Computed values

[r2SCAN+rVV10] (151)-oriented orthorhombic CaThBi4 surface in #63: surface energy = 0.7 J m⁻²
[DFT-r2SCAN] (001)-oriented tetragonal La2Sc2Ru3H2 surface in #139: surface energy = 0.5 J m⁻²
[DFT-PBE] (110)-oriented tetragonal Cs4LiSiO4 surface in #82: surface energy = 0.0 J m⁻²
[DFT-PBE] (001)-oriented tetragonal CeRh2Si2 surface in #139: surface energy = 1.5 J m⁻²
[r2SCAN+rVV10] (111)-oriented tetragonal Hf2GaSb3 surface in #115: surface energy = 1.3 J m⁻²
[DFT-r2SCAN] (103)-oriented orthorhombic YPdGe2 surface in #71: surface energy = 1.1 J m⁻²
[DFT-r2SCAN] (0001)-oriented trigonal TiNb7B8S8 surface in #156: surface energy = 0.0 J m⁻²
[DFT-r2SCAN] (10-17)-oriented rhombohedral CuZnS2 surface in #160: surface energy = 0.6 J m⁻²
[r2SCAN+rVV10] (110)-oriented cubic NaPt3O4 surface in #223: surface energy = 2.0 J m⁻²
[DFT-r2SCAN] (211)-oriented cubic Os2TaAl surface in #225: surface energy = 3.5 J m⁻²
[DFT-r2SCAN] Sc4HgSi4 in Pmmn, (001) surface, another cut: surface energy = 0.6 J m⁻²
[r2SCAN+rVV10] La2ScMgSb2 in P-4m2, (111) surface (remark: perhaps lowered by a distortion): surface energy = 0.8 J m⁻²
[r2SCAN+rVV10] (210)-oriented cubic YbGeTe2 surface in #227 (remark: perhaps lowered by a distortion): surface energy = 0.7 J m⁻²
[DFT-PBE] PtBe in P4/mmm, (101) surface: surface energy = 1.6 J m⁻²
[DFT-r2SCAN] LiPN2 in Pna21, (010) surface: surface energy = 2.0 J m⁻²
[r2SCAN+rVV10] (001)-oriented tetragonal germanium disulfide surface in #137: surface energy = 0.1 J m⁻²
[DFT-PBE] (0001)-oriented hexagonal PtIn surface in #191: surface energy = 0.9 J m⁻²
[DFT-r2SCAN] (001)-oriented monoclinic V2Au6AlC surface in #10, alternative termination: surface energy = 0.9 J m⁻²
[DFT-PBE] (011)-oriented orthorhombic SrAu2 surface in #74: surface energy = 0.5 J m⁻²
[DFT-r2SCAN] (231)-oriented tetragonal MgAu4 surface in #87: surface energy = 1.0 J m⁻²
[DFT-r2SCAN] SrB2C2 in P4/mbm, (001) surface: surface energy = 1.2 J m⁻²
[DFT-r2SCAN] AcNiGe2 in Cmcm, (001) surface, no spin: surface energy = 1.1 J m⁻²
[DFT-PBE] (0001)-oriented rhombohedral CsTh3Sb4 surface in #166, alternative termination: surface energy = 0.5 J m⁻²
[DFT-r2SCAN] (001)-oriented orthorhombic Ag3Sn surface, alternative termination: surface energy = 0.7 J m⁻²